At the HSE06 on r²SCAN geometries level, an O atom (bonded to 2 In, 1 Ga and 1 Zn; 2.86 Å from the defect) at an O vacancy (charge +2; the missing O was bonded to 2 In, 1 Ga and 1 Zn; nearest metals In at 2.4 Å, In at 2.5 Å, Ga at 2.6 Å, Zn at 2.9 Å and Zn at 3.0 Å) in amorphous In-Ga-Zn-O (In:Ga:Zn = 3:2:1) (remark: such values missed their lab check; a learned potential made the glass) shows a ¹⁷O QCC (C_Q) of -2.36 MHz.

At the r²SCAN level, an O atom (bonded to 2 In and 2 Zn; to 2 In and 3 Zn without the defect; 2.99 Å from the defect) at interstitial H (charge -1; as a hydroxyl; nearest metals Zn at 2.4 Å, Zn at 2.5 Å, In at 2.9 Å, Zn at 3.0 Å and In at 3.1 Å) in amorphous In-Zn-O with In:Zn = 1:2 (remark: such values missed their lab check; a learned potential made the glass; it may ionize in a larger cell; metals trap two of the electrons, and in HSE06 such forms are almost never as stable as charge +1; includes a lasting rearrangement of the glass) shows a ¹⁷O QCC (C_Q) of 3.08 MHz and a quadrupole asymmetry parameter η of 0.65.

At the LAK on r²SCAN geometries level, an O atom (bonded to 1 In and 2 Ga; 3.55 Å from the defect) at an O vacancy with one H 2.6 Å away (charge -1; as H on metal; the missing O was bonded to 1 In and 2 Ga; the metals nearest to the vacant site are Ga at 1.4 Å, In at 1.9 Å, Ga at 2.1 Å, Zn at 3.1 Å and Ga at 3.4 Å) in amorphous In-Ga-Zn-O (In:Ga:Zn = 1:4:1) (remark: such values missed their lab check; a learned potential made the glass; metals trap two of the electrons, and in HSE06 such forms are almost never as stable as charge +1) shows a ¹⁷O QCC (C_Q) of 5.08 MHz.

At the HSE06 on r²SCAN geometries level, an O atom (bonded to 2 Ga and 1 Zn at 1.81 to 1.93 Å) in amorphous Ga-Zn-O with Ga:Zn = 1:1 (defect-free quenched configuration #7) (remark: such values missed their lab check; a learned potential made the glass) shows a ¹⁷O QCC (C_Q) of 5.31 MHz.

At the r²SCAN level, an O atom (bonded to 3 In; to 2 In and 1 Zn without the defect; 2.13 Å from the defect) at interstitial H (charge -1; as H on metal; nearest metals Zn at 1.6 Å, In at 1.9 Å, In at 3.0 Å, In at 3.4 Å and In at 3.5 Å) in amorphous In-Ga-Zn oxide (In:Ga:Zn = 3:1:1) (remark: such values missed their lab check; a learned potential made the glass; usually not the lowest form at this charge) shows a ¹⁷O QCC (C_Q) of 4.09 MHz and a quadrupole asymmetry parameter η of 0.40.

According to r²SCAN, an O atom (bonded to 3 Ga; 3.41 Å from the defect) at interstitial H (charge -1; as a hydroxyl; nearest metals Ga at 2.4 Å, Zn at 2.5 Å, Ga at 2.7 Å, Zn at 2.8 Å and Ga at 2.9 Å) in amorphous Ga-Zn-O with Ga:Zn = 2:1 (remark: such values missed their lab check; a learned potential made the glass; metals trap two of the electrons; includes a lasting rearrangement of the glass) has a ¹⁷O QCC (C_Q) of 5.21 MHz and a quadrupole asymmetry parameter η of 0.10.

At the r²SCAN level, an O atom (bonded to 2 In and 2 Zn; 2.74 Å from the defect) at an O vacancy holding one H (charge +1; as H on metal; the missing O was bonded to 1 In and 3 Zn; nearest metals In at 1.8 Å, Zn at 2.1 Å, Zn at 2.3 Å, Zn at 3.1 Å and Zn at 3.3 Å) in amorphous In-Zn-O with In:Zn = 1:1 (remark: such values missed their lab check; a learned potential made the glass; includes a lasting rearrangement of the glass) shows a ¹⁷O QCC (C_Q) of -0.73 MHz and a quadrupole asymmetry parameter η of 0.75.

At the r²SCAN level, an O atom (bonded to 3 Ga at 1.87 to 1.95 Å) (the lower in coupling of 2 such) in amorphous Ga-Zn-O with Ga:Zn = 5:1 (defect-free quenched configuration #4) (remark: such values missed their lab check; a learned potential made the glass) shows a ¹⁷O QCC (C_Q) of 2.88 MHz and a quadrupole asymmetry parameter η of 0.64.

At the r²SCAN level, an O atom (bonded to 3 In at 2.05 to 2.14 Å) in amorphous In-Ga-O with In:Ga = 1:1 (defect-free quenched configuration #8) (remark: such values missed their lab check; a learned potential made the glass) shows a ¹⁷O QCC (C_Q) of 5.27 MHz and a quadrupole asymmetry parameter η of 0.74.

According to r²SCAN, an O atom (bonded to 4 In; 2.96 Å from the defect) at an O vacancy (charge 0; the missing O was bonded to 3 In; nearest metals In at 1.7 Å, In at 1.8 Å, In at 2.1 Å, In at 3.5 Å and In at 3.8 Å) in amorphous In-Zn-O with In:Zn = 5:1 (remark: such values missed their lab check; a learned potential made the glass; it may ionize in a larger cell) has a ¹⁷O QCC (C_Q) of 2.43 MHz and a quadrupole asymmetry parameter η of 0.33.

According to LAK on r²SCAN geometries, an O atom (bonded to 1 Ga and 2 Zn; 3.92 Å from the defect) at interstitial H (charge +1; as a hydroxyl; nearest metals Zn at 2.3 Å, Zn at 2.3 Å, Zn at 2.5 Å, Zn at 2.6 Å and Zn at 2.6 Å) in amorphous Ga-Zn-O with Ga:Zn = 1:5 (remark: such values missed their lab check; a learned potential made the glass) has a ¹⁷O QCC (C_Q) of 2.97 MHz.

At the r²SCAN level, an O atom (of a hydroxyl; neighbours Zn at 2.02 Å (which has 4 O), Zn at 2.06 Å (4 O), In at 2.20 Å (5 O); H at 0.990 Å; 0.99 Å from the defect) at interstitial H (charge +1; as a hydroxyl; nearest metals Zn at 2.4 Å, Zn at 2.4 Å, Zn at 2.6 Å, Zn at 2.6 Å and In at 2.6 Å) in amorphous In-Zn-O with In:Zn = 1:3 (remark: such values missed their lab check; a learned potential made the glass) shows a ¹⁷O QCC (C_Q) of -4.82 MHz and a quadrupole asymmetry parameter η of 0.81.